Computed values

crystal & space group & system & functional & shear modulus [GPa] & Young's modulus [GPa] \\
\hline
LuAu & Cmcm & - & PBE & 20.2 & 56 \\
Be2(BO3)Br & C2 & - & r²SCAN+rVV10 & 39.7 & 101 \\
Ti2GaN & P6_3/mmc & - & PBE & 109 & 266 \\
Ti4VGaTe2 & I4/mcm & - & r²SCAN & 64 & 163 \\
InAlTeO6 & P4_2nm & - & r²SCAN & 105 & 269 \\
LiMo2S4F & R3m & - & r²SCAN+rVV10 & 35 & 86 \\
SmMnCoSi2 & I-4m2 & - & PBEsol & 71 & 183 \\
Zr2Pd3CuIn2 & R3m & - & r²SCAN & 33 & 93 \\
ScPt4AuGe & P4/mmm & without spin polarization & r²SCAN & 64 & 174 \\
Mn2RuPt & I4/mmm & - & r²SCAN & 117 & 289 \\
WNiIr2 & Cmcm & - & r²SCAN & 127.8 & 339 \\
Pb29O50 & Pm & without spin polarization & r²SCAN+rVV10 & 16.2 & 41 \\
D0a MoNi3 & - & - & r²SCAN & 98 & 260 \\
CaYb4O5 & I4/m & without spin polarization & r²SCAN & 92 & 224 \\
Rb3LuBr6 & P2_1/c & - & r²SCAN+rVV10 & 5 & 14 \\
MgSn & P4/mmm & - & PBE & 9 & 25 \\
CaCoSi & P4/nmm & - & r²SCAN & 40 & 92 \\
KPd2P & P4/nmm & - & r²SCAN & 20 & 50 \\
VIr3 & I4/mmm & - & PBE & 193.8 & 483 \\
YAl4C4 & P-3m1 & - & r²SCAN & 97 & 243 \\
Na2Y3CuGe3 & Amm2 & - & r²SCAN & 42.9 & 102 \\
CsTl4I5 & R-3m & - & r²SCAN+rVV10 & 9 & 23 \\
Mo4CrGeB2 & I4/mcm & - & r²SCAN & 136 & 348 \\
NiPtSi & P-62m & - & r²SCAN & 68.1 & 186 \\